PbCl2-type strontium difluoride by r2SCAN meta-GGA => Wulff-averaged surface energy 0.66 J m⁻², area fraction of the dominant facet family in the Wulff shape 25 %, Wulff shape flatness 1.1, Wulff shape elongation 1.01, sphericity of the Wulff shape 0.94, nanoparticle formation energy (size 5 nm) -4.136 eV atom⁻¹; vs measured: SrF2 (fluorite, Fm-3m): surface energy 0.26 J/m² (controlled cleavage)
NaRuO3 (space group P-31c) by r2SCAN meta-GGA => Wulff-averaged surface energy 0.56 J m⁻², area fraction of the dominant facet family in the Wulff shape 49 %, Wulff shape flatness 2.29, Wulff shape elongation 1, sphericity of the Wulff shape 0.82, nanoparticle formation energy (size 5 nm) -1.340 eV atom⁻¹
Be<sub>2</sub>B<sub>2</sub>O<sub>5</sub> (space group C2/c, monoclinic) by r2SCAN meta-GGA => Wulff-averaged surface energy 0.57 J m⁻², area fraction of the dominant facet family in the Wulff shape 49 %, Wulff shape flatness 2.42, Wulff shape elongation 1.1, sphericity of the Wulff shape 0.78, nanoparticle formation energy (size 5 nm) -2.647 eV atom⁻¹
molybdic oxide (space group P6<sub>3</sub>/m, hexagonal) by r2SCAN+U => Wulff-averaged surface energy 0.27 J m⁻², area fraction of the dominant facet family in the Wulff shape 58 %, Wulff shape flatness 1, Wulff shape elongation 1.65, sphericity of the Wulff shape 0.90, nanoparticle formation energy (size 5 nm) -1.819 eV atom⁻¹
BaIrAl (space group P4/nmm, tetragonal) by r2SCAN+rVV10 => Wulff-averaged surface energy 0.54 J m⁻², area fraction of the dominant facet family in the Wulff shape 66 %, Wulff shape flatness 3.76, Wulff shape elongation 1, sphericity of the Wulff shape 0.69, nanoparticle formation energy (size 5 nm) -0.428 eV atom⁻¹
GaSb<sub>5</sub> (space group P3m1, trigonal) by r2SCAN+rVV10 => Wulff-averaged surface energy 0.47 J m⁻², area fraction of the dominant facet family in the Wulff shape 26 %, Wulff shape flatness 1.44, Wulff shape elongation 1, sphericity of the Wulff shape 0.92, nanoparticle formation energy (size 5 nm) 0.091 eV atom⁻¹
KSc<sub>5</sub>Ir<sub>4</sub>Au<sub>2</sub> (space group P4/mmm, tetragonal) by DFT (PBEsol) => Wulff-averaged surface energy 0.57 J m⁻², area fraction of the dominant facet family in the Wulff shape 73 %, Wulff shape flatness 5.33, Wulff shape elongation 1, sphericity of the Wulff shape 0.59, nanoparticle formation energy (size 5 nm) -0.694 eV atom⁻¹
alpha-tantalum metal by r2SCAN meta-GGA => Wulff-averaged surface energy 2.66 J m⁻², area fraction of the dominant facet family in the Wulff shape 55 %, Wulff shape flatness 1, Wulff shape elongation 1, sphericity of the Wulff shape 0.97, nanoparticle formation energy (size 5 nm) 0.372 eV atom⁻¹; vs measured: mean surface energy 2.5 J/m² (solid-vapor, at the melting point)
KLa6Hf10Se6S20 (space group C2/m) by r2SCAN meta-GGA => Wulff-averaged surface energy 0.24 J m⁻², area fraction of the dominant facet family in the Wulff shape 75 %, Wulff shape flatness 5.43, Wulff shape elongation 1.1, sphericity of the Wulff shape 0.57, nanoparticle formation energy (size 5 nm) -1.935 eV atom⁻¹
Ta<sub>4</sub>Hg<sub>2</sub>GaC<sub>2</sub> (space group P6<sub>3</sub>/mmc, hexagonal) by r2SCAN meta-GGA => Wulff-averaged surface energy 1.25 J m⁻², area fraction of the dominant facet family in the Wulff shape 53 %, Wulff shape flatness 2.22, Wulff shape elongation 1, sphericity of the Wulff shape 0.79, nanoparticle formation energy (size 5 nm) -0.223 eV atom⁻¹
TiNbInB3 (space group P-3m1) by r2SCAN meta-GGA => Wulff-averaged surface energy 1.35 J m⁻², area fraction of the dominant facet family in the Wulff shape 60 %, Wulff shape flatness 3.15, Wulff shape elongation 1, sphericity of the Wulff shape 0.74, nanoparticle formation energy (size 5 nm) -0.612 eV atom⁻¹
KNi<sub>4</sub>P<sub>3</sub> (space group P4/mmm, tetragonal) by r2SCAN meta-GGA => Wulff-averaged surface energy 0.71 J m⁻², area fraction of the dominant facet family in the Wulff shape 45 %, Wulff shape flatness 2.4, Wulff shape elongation 1, sphericity of the Wulff shape 0.83, nanoparticle formation energy (size 5 nm) -0.441 eV atom⁻¹
Zr2SeS (space group P42/n) by r2SCAN meta-GGA => Wulff-averaged surface energy 0.50 J m⁻², area fraction of the dominant facet family in the Wulff shape 44 %, Wulff shape flatness 1, Wulff shape elongation 1.08, sphericity of the Wulff shape 0.85, nanoparticle formation energy (size 5 nm) -1.219 eV atom⁻¹
CuSb<sub>2</sub> (space group Pnnm, orthorhombic) by r2SCAN meta-GGA (remark: with most of the surface rearranged) => Wulff-averaged surface energy 0.46 J m⁻², area fraction of the dominant facet family in the Wulff shape 31 %, Wulff shape flatness 1.11, Wulff shape elongation 1.03, sphericity of the Wulff shape 0.93, nanoparticle formation energy (size 5 nm) 0.173 eV atom⁻¹
Zr<sub>27</sub>O<sub>11</sub> (space group P321, trigonal) by r2SCAN meta-GGA => Wulff-averaged surface energy 1.41 J m⁻², area fraction of the dominant facet family in the Wulff shape 42 %, Wulff shape flatness 1.87, Wulff shape elongation 1, sphericity of the Wulff shape 0.87, nanoparticle formation energy (size 5 nm) -1.465 eV atom⁻¹
LaMoSbO<sub>6</sub> (space group P-42<sub>1</sub>m, tetragonal) by r2SCAN meta-GGA => Wulff-averaged surface energy 0.27 J m⁻², area fraction of the dominant facet family in the Wulff shape 67 %, Wulff shape flatness 4.05, Wulff shape elongation 1, sphericity of the Wulff shape 0.68, nanoparticle formation energy (size 5 nm) -2.381 eV atom⁻¹